Crystal  Symmetry  Case  Functional  Remark  Result
BeCu2SiS4  I-4, no. 82  -  HISS  doubtful: it includes the strain energy of another functional's geometry  energy relative to the I-42m ordering -40.86 meV/atom
V2CrS4Se2  P3m1  +2.25% biaxial strain in the (0001) plane  LDA (VWN)  -  magnetization M 0.13 μB per atom
Cu5PdNi2  I4/mmm, no. 139  -  AM05+SOC  -  average DOS within approximately ±0.2 eV of the Fermi level 0.726 states/eV per atom
SrSnTi2O6  R3, no. 146  lattice parameters set to SrSnHf2O6 values  LDA+U  doubtful  electron band mass 4.29 m_e
SrGaSiH  P3m1, no. 156  (10-10)-plane biaxial strain: -1.2%  HSE06  -  calculated band gap Eg 0.87 eV
W5Ta  P4/mmm, no. 123  -  SG4  -  cell volume per atom 16.0 Å3/atom
SnAs4Se7  P-3m1, no. 164  -  HSE06  doubtful  calculated Eg^dir 0.412 eV
HfZrPtS6  P3m1, no. 156  -  r2SCAN+D3(BJ)  -  calculated density 5.741 g/cm3; mean nearest-neighbor separation 2.493 Å; unit-cell edge length a 3.605 Å; unit-cell edge length c 16.89 Å; ⟨d⟩ from the Zr site to its 6 NNs 2.549 Å
Ba4Pd4Li3CuZn4  R3m, no. 160  -  r²SCAN  -  calculated density 5.701 g/cm3; mean nearest-neighbor separation 2.717 Å; unit-cell edge length a 8.939 Å; unit-cell edge length c 16.68 Å; ⟨d⟩ from the Cu site to its 6 NNs 2.641 Å
VNiSi  P-62m, no. 189  -  PBEsol+SOC  not the ground state; doubtful: it includes the strain energy of another functional's geometry  relative total energy (Pnma phase taken as zero) 49.56 meV/atom
CrVZrN3  P3m1, no. 156  -  GGA-PBEsol  -  unit-cell edge length a 3.039 Å; unit-cell edge length c 7.165 Å; calculated density 6.845 g/cm3; mean nearest-neighbor separation 2.087 Å; shortest bond length from V to its first coordination sphere 2.060 Å; distance from V to its farthest first-shell neighbor 2.113 Å
K2ScH5  P4/mmm, no. 123  lattice parameters set to K2AlH5 values  DSH  -  calculated Eg^dir 5.111 eV